{"compound": "gaseous SeMe(NHMe)⁻", "system": "doublet, in loosely held pieces, anion of: methyl(methylamido)selenium", "method": "ωB97X-D3(BJ)", "remark": "the ion is at best metastable", "stockholder (Hirshfeld) charge on Se [e]": -0.64, "integrated spin density on the Se atom (Hirshfeld partitioning)": 0.00}
{"compound": "gaseous SeH(OMe)", "system": "name: hydrido(methoxo)selenium", "method": "ωB97X-D3(BJ)", "stockholder (Hirshfeld) charge on Se [e]": 0.09, "Hirshfeld partial charge on the terminal hydrogen bound to the central selenium [e]": 0.04, "Hirshfeld charge on the methoxy ligand [e]": -0.12}
{"compound": "gaseous SeHMe", "system": "name: hydrido(methyl)selenium", "method": "ωB97X-D3(BJ)", "stockholder (Hirshfeld) charge on Se [e]": -0.05, "Hirshfeld partial charge on the terminal hydrogen bound to the central selenium [e]": 0.04, "sum of Hirshfeld atomic charges over the CH3 ligand [e]": 0.01}
{"compound": "gaseous SeCl(NEtMe)⁻", "system": "doublet, in loosely held pieces, anion of: chloro(ethylmethylamido)selenium", "method": "ωB97X-D3(BJ)", "stockholder (Hirshfeld) charge on Se [e]": -0.17, "stockholder (Hirshfeld) charge on Cl [e]": -0.78, "integrated spin density on the Se atom (Hirshfeld partitioning)": 0.55, "integrated spin density on the Cl atom (Hirshfeld partitioning)": 0.00}
{"compound": "gaseous SeCl(NMe2)⁺", "system": "doublet, cation of: chloro(dimethylamido)selenium", "method": "ωB97X-D3(BJ)", "stockholder (Hirshfeld) charge on Se [e]": 0.48, "stockholder (Hirshfeld) charge on Cl [e]": 0.09, "net charge on the dimethylamino ligand from Hirshfeld population analysis [e]": 0.43, "integrated spin density on the Se atom (Hirshfeld partitioning)": 0.39, "integrated spin density on the Cl atom (Hirshfeld partitioning)": 0.06, "spin population (Hirshfeld) on N(CH3)2": 0.55}
{"compound": "gaseous Se(vinyl)⁺", "system": "singlet, rearranged, cation of: vinylselenium", "method": "ωB97X-D3(BJ)", "remark": "a ground state's spin is unsure", "stockholder (Hirshfeld) charge on Se [e]": 0.51}
{"compound": "gaseous SeO2F2⁻", "system": "doublet, anion of: difluorodioxoselenium", "method": "ωB97X-D3(BJ)", "stockholder (Hirshfeld) charge on Se [e]": 0.51, "per-atom O Hirshfeld charge [e]": -0.43, "per-atom F Hirshfeld charge [e]": -0.32, "integrated spin density on the Se atom (Hirshfeld partitioning)": 0.35, "Hirshfeld ρs per O atom": 0.15, "Hirshfeld ρs per F atom": 0.17}
{"compound": "gaseous Se(NHMe)2⁻", "system": "doublet, in loosely held pieces, anion of: bis(methylamido)selenium", "method": "ωB97X-D3(BJ)", "remark": "the ion is at best metastable", "stockholder (Hirshfeld) charge on Se [e]": -0.59, "integrated spin density on the Se atom (Hirshfeld partitioning)": 0.00}
{"compound": "gaseous SeH(NCO)⁻", "system": "doublet, anion of: hydrido(isocyanato)selenium", "method": "ωB97X-D3(BJ)", "stockholder (Hirshfeld) charge on Se [e]": -0.28, "stockholder (Hirshfeld) charge on H [e]": 0.01, "Hirshfeld charge on the isocyanato ligand [e]": -0.73, "integrated spin density on the Se atom (Hirshfeld partitioning)": 0.73, "integrated spin density on the H atom (Hirshfeld partitioning)": 0.01, "Hirshfeld spin population on the isocyanato ligand": 0.26}
{"compound": "gaseous SeCl(NEtMe)⁺", "system": "doublet, cation of: chloro(ethylmethylamido)selenium", "method": "ωB97X-D3(BJ)", "remark": "the ion is at best metastable", "stockholder (Hirshfeld) charge on Se [e]": 0.46, "stockholder (Hirshfeld) charge on Cl [e]": 0.08, "q_Hirshfeld(NEtMe) [e]": 0.46, "integrated spin density on the Se atom (Hirshfeld partitioning)": 0.39, "integrated spin density on the Cl atom (Hirshfeld partitioning)": 0.06, "ethylmethylamido Hirshfeld spin population": 0.55}
{"compound": "gaseous Se(OEt)2", "system": "name: diethoxoselenium", "method": "ωB97X-D3(BJ)", "stockholder (Hirshfeld) charge on Se [e]": 0.21, "Hirshfeld charge on each ethoxo ligand [e]": -0.11}
{"compound": "gaseous SeI4⁻", "system": "doublet, rearranged, anion of: selenium tetraiodide", "method": "ωB97X-D3(BJ)", "stockholder (Hirshfeld) charge on Se [e]": 0.00, "min. signed Hirshfeld charge on one I atom [e]": -0.32, "most positive Hirshfeld charge on a single I atom [e]": -0.18, "integrated spin density on the Se atom (Hirshfeld partitioning)": 0.01, "lowest Hirshfeld spin population (Nα − Nβ) on one I atom": 0.00, "maximum Hirshfeld spin population ρs(I)": 0.50}